Calculated properties

Q: What does DFT-r2SCAN give for WMo<sub>2</sub> (No. 63)?
A: The volume is 15.7 Å³ per atom.

Task: estimate the DFT-PBEsol result for Sc<sub>4</sub>B<sub>2</sub>SbTe (No. 187) (on the lattice of Sc4C2SbTe).
Answer: mean distance to the nearest neighbour 2.508 Å and mean distance from the B site to its 6 nearest neighbours 2.380 Å

Task: estimate the MACE-MPA-0 (machine-learned potential) result for Zn<sub>5</sub>HgO<sub>6</sub> (No. 12).
Answer: volume 11.1 Å³ per atom

Task: estimate the OFR2 result for NbO-type tungsten mononitride (+2% biaxial strain in the (001) plane).
Answer: calculated band gap 0.00 eV